{"compound": "MnIr2Ga8", "space_group": "C2/m", "method": "r2SCAN", "electrons per atom (filled shells, Mn 3d)": 6.0, "band centre from the Fermi level (filled shells, Mn 3d) [eV]": -2.19, "electrons per atom (filled shells, Ir 5d)": 8.0, "band centre from the Fermi level (filled shells, Ir 5d) [eV]": -3.32, "electrons per atom (filled shells, Ga 4s)": 1.1, "band centre from the Fermi level (filled shells, Ga 4s) [eV]": -6.56}
{"compound": "TiNiP₂", "space_group": "P4/nmm, No. 129", "method": "r2SCAN", "electrons per atom (filled shells, Ti 3d)": 3.1, "band centre from the Fermi level (filled shells, Ti 3d) [eV]": -2.70, "electrons per atom (filled shells, Ni 3d)": 8.9, "band centre from the Fermi level (filled shells, Ni 3d) [eV]": -2.58, "electrons per atom (filled shells, P 3p)": 3.6, "band centre from the Fermi level (filled shells, P 3p) [eV]": -5.01}